{"compound": "bare NiAl(110)", "system": "surface Al atom (bonded to 6 Ni and 3 Al, and to F of the adsorbate; 0.2 Å above the adsorbate-free surface's top heavy atom) beside reacted ClF3 (split into Cl (on Al and Ni) and 3 × F (on Al)), coverage 1.08 per nm²", "method": "r2SCAN ΔSCF on r2SCAN+rVV10 geometries", "remark": "its lab check passed, but had no case like this; its calibration, in a metal, may not carry over; other products may be lower", "core-level Al 2p3/2 binding energy (from the Fermi level, calibrated to one measured line) [eV]": 72.62}
{"compound": "an isolated pair of neutral Li and Pd atoms", "system": "lowest electronic state found, relative to the separate atoms", "method": "scalar-relativistic PBE0", "remark": "not checked against measurements", "interaction energy (0.1 Å apart) [eV]": 9308.7, "interaction energy (0.125 Å apart) [eV]": 6409.6, "interaction energy (0.15 Å apart) [eV]": 4643.3, "interaction energy (0.2 Å apart) [eV]": 2733.0, "interaction energy (0.25 Å apart) [eV]": 1771.9, "interaction energy (0.3 Å apart) [eV]": 1193.1}
{"compound": "amorphous form of InGaZnO4", "system": "O atom (bonded to 2 Ga and 1 Zn; 2.46 Å from the defect) at interstitial H (charge -1; as H on metal; nearest metals Zn at 1.6 Å, Ga at 1.9 Å, Zn at 2.7 Å, Zn at 3.0 Å and Zn at 3.6 Å)", "method": "r²SCAN", "remark": "such values missed their lab check; a learned potential made the glass; usually not the lowest form at this charge", "quadrupole coupling C_Q of ¹⁷O [MHz]": 3.39, "field-gradient asymmetry η": 0.71}
{"compound": "reaction cyclo[C(CH2CH3)CH2CH2CHCH]* → EtCpH* + H* on Ni/Si-terminated NiSi(010) (axes b < a < c)", "system": "EtCpH: 1-ethylcyclopentadiene", "method": "RPBE//rev-vdW-DF2", "remark": "not checked against measurements", "reaction energy (each species adsorbed separately) [eV]": -0.41}
{"compound": "beta-silicon nitride", "space_group": "P6_3/m", "system": "complex formed by H in an interstitial position and O in an interstitial position, charge +1, atom: O with 1 H at 0.98 Å and 1 N at 1.49 Å, part of the defect", "method": "r²SCAN", "Bader charge of O (ground state) [e]": -0.84}
{"compound": "Σ3 (112)[1-10] symmetric tilt grain boundary (coherent twin) in bcc Nb", "method": "LAK + Landauer transport", "remark": "the same calculation in r2SCAN missed its lab check", "specific resistance [fΩ m²]": 0.358, "mean electron reflection probability [%]": 40.0, "Landauer conductance per area [×10¹⁵ S/m²]": 1.116}
{"compound": "Si (silicon)", "space_group": "Fd-3m", "system": "periodically ordered alloy containing 1 Al_Si per 16 Si lattice sites, neutral Si15Al supercell, space group F-43m, uniaxial tension along [111], all other stress components relaxed", "method": "r²SCAN", "transverse strain (perpendicular to the load and to [1-10], at 1% tensile strain) [%]": -0.3, "transverse strain (perpendicular to the load and to [1-10], at 2.5% tensile strain) [%]": -0.6, "transverse strain (perpendicular to the load and to [1-10], at 5% tensile strain) [%]": -1.2, "transverse strain (perpendicular to the load and to [1-10], at 7.5% tensile strain) [%]": -1.5, "transverse strain (perpendicular to the load and to [1-10], at 10% tensile strain) [%]": -1.8, "transverse strain (perpendicular to the load and to [1-10], at 12.5% tensile strain) [%]": -2.0}
{"compound": "isolated neutral Tl–Pb atom pair", "system": "most stable electronic state found, E = 0 for the dissociated atoms", "method": "scalar-relativistic r2SCAN", "remark": "not checked against measurements; lacks spin-orbit coupling, which matters here", "interaction energy (1.2 Å apart) [eV]": 179.6, "interaction energy (1.3 Å apart) [eV]": 117.4, "interaction energy (1.4 Å apart) [eV]": 76.37, "interaction energy (1.5 Å apart) [eV]": 49.73, "interaction energy (1.6 Å apart) [eV]": 32.32, "interaction energy (1.8 Å apart) [eV]": 13.29}
{"compound": "gaseous GaCl2(Me-amd)⁺", "system": "doublet, cation of: dichloro(N,N'-dimethylacetamidinato)gallium", "method": "ωB97X-D3(BJ)", "zero-point energy [eV]": 3.630}
{"compound": "H-terminated AlN(000-1)", "system": "reaction H* + H* → H2(g) (recombinative desorption) at two neighbouring top atoms (N-H and N-H), H-covered to 0.75 monolayer, 1.00 nm² periodic surface cell", "method": "HSE06-D3(BJ)//r2SCAN+rVV10", "remark": "r2SCAN+rVV10 missed its lab check on barriers; a spin crossing wasn't calculated; its electronic state is in doubt; the path was followed in a higher electronic state", "activation barrier [eV]": 5.71, "reverse barrier (from the adsorbed products) [eV]": 0.61}
{"compound": "CH3CHCH2(ads) → CH2CHCH2(ads) + H(ads) on Ni-terminated δ-Ni2Si(100) (axes b < a < c)", "method": "harmonic transition-state theory on optB88-vdW//rev-vdW-DF2", "remark": "the same calculation in rev-vdW-DF2 missed its lab check on barriers", "log10 of the forward rate constant in s⁻¹ (200 °C)": 5.6, "log10 of the forward rate constant in s⁻¹ (300 °C)": 6.8, "log10 of the forward rate constant in s⁻¹ (400 °C)": 7.6, "log10 of the backward rate constant in s⁻¹ (300 °C, per site at unit coverages)": 8.6, "log10 of the reaction probability per collision from the gas (300 °C)": 0.0}
{"compound": "HCl adsorbed on the Si/Ti-terminated Ti5Si3(0001) surface", "method": "RPBE//rev-vdW-DF2", "remark": "the same calculation in rev-vdW-DF2 missed its lab check on binding energies; the program warned about an electronic state", "harmonic free energy of adsorption at 10 Pa (200 °C) [eV]": 0.92, "harmonic free energy of adsorption at 10 Pa (300 °C) [eV]": 1.12, "harmonic free energy of adsorption at 10 Pa (400 °C) [eV]": 1.32}